DFT results

Calculations on Au2PdGa (space group P4/mmm) with r2SCAN meta-GGA yield an interband contribution to ε2 at 0.5 eV of 25, an interband contribution to ε2 at 0.75 eV of 15, an interband contribution to ε2 at 1 eV of 12, an interband contribution to ε2 at 1.25 eV of 20, an interband contribution to ε2 at 1.5 eV of 25 and an interband contribution to ε2 at 2 eV of 19.